Simulation summary

crystal  case  theory  remark  I<sub>IR</sub> per cell (E ⊥ surface) [km/mol]
α-cristobalite SiO2(101) with 4.9 single silanols per nm²  band of the Si-O stretch of OH bonded to Si (the higher in wavenumber of 2 such; one mode per cell) at the reacting site after the step O-Hf(C5H5)2Cl* + H2O → O-Hf(C5H5)2(OH)* + HCl (earlier: HfCp2Cl2 binds at O-H and loses Cl as HCl), 1.6 nm² cell  r²SCAN+rVV10  not checked against measurements; the product may have lower forms  61